DFT results

Formula & Case & Functional & Remark & Free-surface segregation energy from an interstitial site in bulk NiSi (negative if bound) (solute on the NiSi fracture surface) [eV] \\
\hline
interstitial F at the coincidence interface of Pnma NiSi(010) with Ta-terminated WC-type TaN(0001) & one solute atom per 1.42 nm², matched at 5:19 surface cells, rotated by 7.4°, TaN strained by 3.5% and -3% & r²SCAN & not checked against measurements; an idealized interface, with no sites tried inside the TaN; the host has moments that may be an artifact; the conductor would break within itself first & -4.91 \\